DFT results

r²SCAN predicts that Rh4LaAs3 [P4/mmm] has a volume of 17.8 Å³ per atom. r²SCAN predicts that MnZrGe [P-62m] has a density of 7.05 g/cm³, an energy above competing phases of -105 meV/atom, a cohesive energy of 4.98 eV/atom and a states at Fermi level of 0.34 per eV per atom. HSE06 gives Th2BaRaO6 [Fm-3m] a net magnetic moment of 0.00 μB per atom. PBE predicts that α-Cd3TeO6 has a density of 7.10 g/cm³, an energy above competing phases of -96 meV/atom and a cohesive energy of 3.41 eV/atom.